DFT results

* bct In (100) surface, 5.0 Å thick: rev-vdW-DF2 surface energy 0.54 J/m² [experimental value: In (I4/mmm): mean surface energy = 0.63 J/m² (generally measured just below the melting point)]
* HfVN2 (001) surface (Pmmn, no. 59), 10.2 Å thick: PBE surface energy 2.31 J/m²
* CuTiO2 (11-20) surface (R-3m, no. 166), 5.8 Å thick: SevenNet-l3i5 (machine-learned potential) surface energy 0.90 J/m²
* Ti2CSi (Imm2), (100) surface, 8.8 Å film: PBEsol surface energy 2.24 J/m²
* LiHg3 (0001) surface (P6_3/mmc, no. 194), 7.1 Å thick: rev-vdW-DF2 (remark: doubtful: it includes the strain energy of another functional's geometry) surface energy 0.42 J/m²
* AuGaTe2 (R3m), (11-20) surface, 9.1 Å film: PBE surface energy 0.09 J/m²
* face-centered cubic Ru (111) surface, 11.0 Å thick: PET-OMAD-S (machine-learned potential) surface energy 2.49 J/m²
* Li3Bi (0001) surface (P6_3/mmc, no. 194), 16.9 Å thick: SCAN (remark: doubtful: it includes the strain energy of another functional's geometry) surface energy 0.37 J/m²